Calculated properties

hafnia (HfO2) [Pca21], vacancy on the oxygen sublattice next to a substitutional zirconium impurity at the hafnium site, charge +1, spin 1/2, on the O site with 3 Hf at a mean 2.10 Å, about C1 symmetry, nucleus: Hf with 7 O at 2.04 to 2.26 Å, 6.43 Å from the atom with the most spin; HSE06 (remark: the electron may be partly the host's own); atomic spin population (Voronoi partitioning): 0.004 electrons; d-projected spin magnetization within the atom's PAW sphere: 0.003 electrons
4H-silicon carbide, interstitial fluorine atom next to a substitutional chlorine impurity at the carbon site, 4H polytype, charge -1, spin 1/2, on the hexagonal site of C, about C1 symmetry, nucleus: F with 1 Si at 1.77 Å, part of the defect, 2.84 Å from the atom with the most spin; r2SCAN on HSE06 geometries; atomic spin population (Voronoi partitioning): 0.004 electrons